DFT results

## (Na, F) co-substituted perovskite SrZrO3 (1 Na on Sr sites and 1 F on O sites per 8 formula units), unstressed, most stable arrangement identified, Pm space group, pseudo-cubic notation with a ≤ b ≤ c
PBEsol on r2SCAN+rVV10 geometries results
remark: not checked against measurements
average strontium Born charge along a: 2.46 e
average Born effective charge of Sr along the b axis: 2.49 e
average dynamical effective charge of strontium in the c direction: 2.46 e
average sodium Born charge along a: 1.13 e
average Born effective charge of Na along the b axis: 1.22 e
average dynamical effective charge of sodium in the c direction: 1.21 e

## a (111) superlattice of rock-salt SrO and BaO, 3 and 1 cation planes in turn, stress-free, space group R-3m, pseudocubic axes a ≤ b ≤ c
PBEsol on r2SCAN+rVV10 geometries results
remark: not checked against measurements
average strontium Born charge along a: 2.47 e
average Born effective charge of Sr along the b axis: 2.47 e
average dynamical effective charge of strontium in the c direction: 2.47 e
average barium Born charge along a: 2.72 e
average Born effective charge of Ba along the b axis: 2.72 e
average dynamical effective charge of barium in the c direction: 2.72 e

## Ruddlesden-Popper Sr4Ti3O10 with Ti-site Sn substitution (x = 2/2 per formula unit), lowest arrangement found, stress-free, space group Cmce, the ideal Ruddlesden-Popper cell's axes a ≤ b
PBEsol on r2SCAN+rVV10 geometries results
remark: not checked against measurements; the Ruddlesden-Popper cell can't hold tilts that may lower it; functionals give different space groups
average strontium Born charge along a: 2.44 e
average Born effective charge of Sr along the b axis: 2.44 e
average dynamical effective charge of strontium in the c direction: 2.68 e
average titanium Born charge along a: 6.98 e
average Born effective charge of Ti along the b axis: 6.98 e
average dynamical effective charge of titanium in the c direction: 5.49 e